Computed values

Q: What does DD-PBE0 on HSE06 geometries give for germanium-site mercury in rutile GeO2 (charge -1, spin 1/2, about D2h symmetry, nucleus: Ge with 6 O at 1.83 to 1.94 Å, 2.93 Å from the atom with the most spin, mean of 2 alike)?
A: The e²qQ/h of ⁷³Ge is -30.6 MHz and the Voronoi spin population of the atom is -0.002 electrons.